Simulation summary

Compound, Space group, Theory, Formation energy per atom [eV per atom]
Y3BiO6, R-3, r²SCANh, -3.1
Sc₃Ge₄, No. 63, r²SCAN+rVV10, -0.8